| compound | symmetry | system | functional | remark | volume per atom [Å3/atom] |
|---|---|---|---|---|---|
| PdSnF₆ | R-3, no. 148 | +0.75% biaxial strain parallel to (0001) | PBEsol | doubtful: two programs disagree under PBEsol | 16.1 |